At the DFT-PBE level, the (010) surface of monoclinic CuF2 (space group P21/c) (4.6 Å film) (remark: doubtful) shows a work function of 7.25 eV.
At the DFT-PBE level, the (11-20) facet of hexagonal NbC (space group No. 194) (film thickness 7.8 Å) shows a work function of 3.80 eV. Experimentally, NbC (Fm-3m) has a work function of 3.8 eV.
According to rev-vdW-DF2, the (10-10) surface of hcp Tc (space group P63/mmc) (7.1 Å film) has a work function of 4.78 eV. When Tc (P63/mmc) is measured, the work function is 4.58 eV (polycrystal).
At the DFT-PBEsol level, a (100) slab of WGeSi (thickness of about 8 Å, with substitution of the outermost Ge by Sn) shows a work function of 4.64 eV.
At the PBEsol+D3(BJ) level, the (110) facet of Cu (film thickness 6.3 Å) shows a work function of 4.47 eV. As measured, it has a work function of 4.7 eV (fcc, (110) face).
According to DFT-PBE, the (100) surface of Zr4PtZn (space group C2/m) (10.7 Å film) has a work function of 2.94 eV.
At the rev-vdW-DF2 level, a (11-20) slab of BaSi2 (~10 Å thick) shows a work function of 3.27 eV.
According to DFT-PBE, the (111) facet of W (film thickness 3.6 Å) has a work function of 4.15 eV. As measured, it has a work function of 4.49 eV (bcc, (111) face, mean of 11 values, field emission).
At the DFT (LDA) level, a two-dimensional (2D) nanosheet of rhombohedral TiZrNTe2 (space group No. 160) (number of layers: 2) (remark: doubtful) shows a work function of 4.63 eV.
At the DFT-PBE level, the (001) facet of orthorhombic HfMoSi (space group No. 62) (film thickness 4.1 Å) shows a work function of 4.29 eV.
According to revPBE, the (001) surface of rock-salt HfN (space group Fm-3m) (11.3 Å film) has a work function of 1.86 eV. Experiment gives HfN (Fm-3m) a work function of 3.7 eV.
At the PBE+D3(BJ) level, a sheet of TaMoSe4 (space group Pmmn) (2 layers) shows a work function of 5.43 eV.
At the WC level, the (100) surface of D023-ZrGa3 (space group I4/mmm) (6.0 Å film) shows a work function of 4.09 eV.
According to DFT-PBEsol, a (001) film of PtAs2 (about 11 Å thick, with P for the outermost As) has a work function of 4.93 eV.
According to r²SCAN+rVV10, a (001) slab of Fe3Ni2 (~13 Å slab cut parallel to {100} of the tetragonal parent structure, with Co occupying the outermost Ni sites) has a work function of 4.16 eV.
At the DFT (LDA) level, the (110) facet of cubic CoCuAl (space group No. 216) (film thickness 9.7 Å) (remark: doubtful) shows a work function of 4.84 eV.